Formula & Space group & Method & Result \\
\hline
Cu2 Ge1 Zr1 & P6$_{3}$/mmc, No. 194 & GGA-PBEsol & density of electronic states g(E) within roughly 0.2 eV on either side of the Fermi level 0.172 states/eV per atom; Voigt–Reuss–Hill shear modulus 53.64 GPa; isotropic Young's modulus in the Voigt–Reuss–Hill (VRH) scheme 143.4 GPa; C$_{11}$ 218.8 GPa; C$_{12}$ 155.5 GPa; C$_{13}$ 83.32 GPa \\
Mg1 Nb2 Si2 & P4/mbm, No. 127 & SOGGA & density of electronic states g(E) within roughly 0.2 eV on either side of the Fermi level 0.684 states/eV per atom \\
Ag2 Al4 Cu1 Pt1 & P3m1, No. 156 & GGA-PBEsol & formation energy per atom -0.34 eV atom⁻¹ \\
Cs1 H5 K4 & C2/m, No. 12 & MACE-MPA-0 (machine-learned potential) & lowest ω$_{opt}$(Γ) (< 0 if imaginary) 52.66 cm^-1 \\